- anatase (titania), Ni$_{Ti}$ defect, charge +2, spin 1, about C2 symmetry, nucleus: Ti with 6 O at 1.81 to 2.16 Å, 2.16 Å from the atom with the most spin, mean of 2 alike: PBEsol on HSE06 geometries (remark: hardly checked against measurements for such a metal; a lower, rearranged state exists) A$_{iso}$(⁴⁷Ti) 0.86 MHz, dipolar hyperfine constant T for ⁴⁷Ti (A∥ = a$_{iso}$ + 2T) 0.06 MHz
- tetragonal strontium titanium oxide (I4/mcm), Ru$_{Ti}$ defect, charge +2, spin 1, about C1 symmetry, nucleus: Ti with 6 O at 1.88 to 2.01 Å, 3.93 Å from the atom with the most spin: HSE06 (remark: hardly checked against measurements for such a metal; some of the distortion may be the host's own) A$_{iso}$(⁴⁷Ti) 0.65 MHz, dipolar hyperfine constant T for ⁴⁷Ti (A∥ = a$_{iso}$ + 2T) -0.01 MHz